HSE06 run on GaRe3N6 (P6_322, no. 182) finished: calculated direct gap E_g^dir = 0.98 eV, calculated electronic band gap E_g with SOC included = 0.95 eV
r2SCAN+rVV10 run on Cs6Ag3Ta2SbTe12 (Fddd, no. 70) finished: E_form = -0.73 eV per atom
r²SCAN run on ScNi3 (Pmc2_1, no. 26) finished: E_form = -0.37 eV per atom
r²SCAN run on KBaBiWO6 (P2_1/m, no. 11) finished: net spin moment = 0.00 μB/atom
r²SCAN run on Sr10Co4N9 (P4/n, no. 85) finished: cell volume per atom = 20.2 Å^3/atom
r2SCAN+rVV10 run on Ta3WSe8 (Cm) finished: E_form = -0.86 eV per atom
DD-RSH-CAM with spin-orbit coupling run on zinc(II) sulfide (R3m, no. 160) finished: calculated electronic band gap = 4.07 eV; vs experiment: ZnS (phase not stated): band gap 3.6 eV (300 K)
r2SCAN+rVV10 run on BaZn3O4 (R-3m, no. 166) finished: E_form = -1.88 eV per atom
r²SCAN run on HfSnO4 (001) surface (P2_12_12, no. 18) finished: surface energy = 1.52 J/m^2
r2SCAN+U run on ScWO5 (C2/c, no. 15) finished: E_form = -2.47 eV per atom
r²SCAN run on Pt3Al (P4/mbm, no. 127) finished: bulk modulus K = 242 GPa
r2SCAN+rVV10 run on PdSeS (001) surface (P2_1/c, no. 14) finished: VBM depth below vacuum = 5.02 eV
HSE06 run on BeSb2O6 (P4_2/mnm, no. 136) finished: calculated direct gap E_g^dir = 3.60 eV, calculated electronic band gap E_g with SOC included = 3.61 eV, crystal density = 6.31 g/cm^3, decomposition energy ΔE_d (compound minus competing phases) = 25 meV per atom
HSEsol run on BaAgCuSiSe4 (I-4, no. 82) finished: calculated direct gap E_g^dir = 1.91 eV, calculated electronic band gap E_g with SOC included = 1.50 eV, crystal density = 5.57 g/cm^3, decomposition energy ΔE_d (compound minus competing phases) = 17 meV per atom
evGW0 run on chalcopyrite silver indium telluride finished: calculated electronic band gap = 1.05 eV; vs experiment: band gap 0.96 eV (chalcopyrite)
r²SCAN run on Mg7Pt23Au4 (010) surface (Cmmm, no. 65) finished: surface energy = 1.06 J/m^2